r2SCAN+rVV10 predicts that As replacing Si in monoclinic Hf$_{2}$SSe$_{3}$Si$_{4}$Zr$_{2}$ (No. 8) (1 in 16) (remark: doubtful: it includes the strain energy of another functional's geometry) has a substitution energy of 0.11 eV.
PET-OMat-S (machine-learned potential) predicts that Ga replacing Si (site 1 of 3) in monoclinic MoSi$_{8}$W$_{3}$ (No. 12) (1 in 24) has a substitution energy of 0.65 eV.
MACE-MPA-0+D3(BJ) (machine-learned potential) gives Ge substituting for Sb (site 1 of 2) in Bi2Sb2STe5 (Cm) (1 in 6) a substitution energy of 0.15 eV.
optB88-vdW gives S substituting for Se (next to 3 Mo) in WMoSe2Te2 (P3m1) (1 in 8) (remark: doubtful: it includes the strain energy of another functional's geometry) a substitution energy of -0.50 eV.
r2SCAN predicts that Ge replacing P (4-fold site) in γ-N$_{5}$P$_{3}$ (1 in 12) (remark: doubtful) has a substitution energy of 3.87 eV.
vdW-DF-C09 gives N replacing P (next to 4 Ga) in orthorhombic AlGa$_{3}$P$_{4}$ (No. 38) (1 in 16) (remark: doubtful: it includes the strain energy of another functional's geometry) a substitution energy of 0.39 eV.
r2SCAN predicts that Pb replacing Al in rhombohedral AlGaO$_{3}$ (No. 161) (1 in 8) has a substitution energy of 8.66 eV.
LDA predicts that Ge substituting for Al (site 2 of 4) in Al4Se3S (P3m1) (1 in 16) (remark: doubtful: it includes the strain energy of another functional's geometry) has a substitution energy of 1.63 eV.
PET-MAD-S 1.6 (machine-learned potential) predicts that B replacing Si in hexagonal C$_{2}$SiTa (No. 186) (1 in 8) has a substitution energy of 1.49 eV.
rev-vdW-DF2 gives S replacing Se (site 1 of 3) in trigonal Hf$_{2}$Se$_{3}$Te (No. 156) (1 in 12) a substitution energy of -0.46 eV.
PBEsol gives Se substituting for Sb in SrHfSb2 (R-3m) (1 in 14) a substitution energy of -1.37 eV.
PBEsol predicts that Sb replacing vanadium in a sheet of Se$_{2}$V (under +1.6% of biaxial strain in its plane, 1 in 12) (remark: not the ground state) has a substitution energy of 2.39 eV.
PET-OMat-S (machine-learned potential) gives K substituting for Rb in RbAgF3 (I4/mcm) (1 in 6) a substitution energy of 0.06 eV.
PBEsol predicts that C replacing N in c-BN (1 in 27) has a substitution energy of 4.73 eV.
vdW-DF-C09 gives Li substituting for Ag in AgCu5Sn2 (Pmm2) (1 in 4) (remark: doubtful: it includes the strain energy of another functional's geometry) a substitution energy of -0.63 eV.
r2SCAN gives In replacing Si (site 2 of 2) in rhombohedral Ge$_{2}$SiSn (No. 160) (1 in 8) (remark: doubtful: it includes the strain energy of another functional's geometry) a substitution energy of 0.13 eV.
PBE predicts that Hf replacing Zr (next to 3 C and 3 N) in rhombohedral CN$_{3}$Zr$_{4}$ (No. 166) (1 in 16) has a substitution energy of -0.07 eV.
vdW-DF2 gives Bi replacing Se (next to 3 Ta) in hexagonal MoSe$_{4}$Ta (No. 187) (1 in 16) (remark: doubtful: it includes the strain energy of another functional's geometry) a substitution energy of 2.33 eV.
SevenNet-l3i5 (machine-learned potential) predicts that vanadium replacing Ti (site 2 of 2) in monoclinic H$_{3}$Ti$_{2}$Zr (No. 6) (1 in 8) has a substitution energy of 0.86 eV.
r2SCAN predicts that Zn replacing Mn (site 3 of 3) in orthorhombic AuLa$_{2}$Mn$_{3}$Si$_{4}$ (No. 21) (1 in 9) (remark: doubtful: it includes the strain energy of another functional's geometry) has a substitution energy of -0.01 eV.
MACE-MPA-0 (machine-learned potential) gives Bi replacing Te in trigonal Mn$_{3}$Se$_{2}$Te (No. 164) (1 in 6) a substitution energy of 1.03 eV.
SevenNet-l3i5 (machine-learned potential) gives Cr replacing vanadium in monoclinic Si$_{4}$TiV (No. 11) (1 in 4) a substitution energy of 0.54 eV.
r2SCAN gives Cd replacing Y in orthorhombic AlO$_{3}$Y (No. 74) (1 in 8) a substitution energy of 8.54 eV.
PBEsol gives Hg replacing Al (next to 8 Rh) in tetragonal Al$_{5}$IrRh$_{4}$ (No. 83) (1 in 15) a substitution energy of 2.78 eV.